Computed values

compound, symmetry, case, method, remark, substitution energy [eV]
orthorhombic In₂CuPd₅, Pbam, "Ag incorporated on the Cu sublattice (AgCu), 1 of 4 replaced", hybrid DFT (HSE06), -, 0.24
Zr5NbC5, C2/m, "Na substituting for Zr (site 1 of 3), 1 in 15", PET-OMAD-S (machine-learned potential), -, 3.77
rhombohedral Al₆Cu₇, R3̄m, "Ag incorporated on the Cu sublattice (AgCu) (12-fold site), 1 of 28 replaced", DFT (PBEsol), doubtful, 0.58
monoclinic Ni₃TiSi₈, C2/m, "Sb incorporated on the Si sublattice (SbSi) (site 2 of 4), 1 of 24 replaced", hybrid DFT (HSE06), -, 1.94
Cd3SeTe2, Cm, "Sb substituting for Te (site 3 of 4), 1 in 12", r2SCAN+D3(BJ)-ATM, -, 1.84
tetragonal AgRh₂Ba₄, I4̄2d, "In incorporated on the Ag sublattice (InAg), 1 of 4 replaced", hybrid DFT (HSE06), doubtful, 0.28
hexagonal Sc₄C₂SbP, P6̄m2, "As incorporated on the Sb sublattice (AsSb), 1 of 4 replaced", DFT (PBEsol), -, -0.05
triclinic Sn₃In₂Mg₃, P1̄, "Cd incorporated on the Sn sublattice (CdSn) (next to 4 In, 6 Mg and 2 Sn), 1 of 12 replaced", DFT (r2SCAN), "doubtful: the cells may differ in a second way, such as a distortion that only some of them made, so their differences needn't come from the stated change", -0.07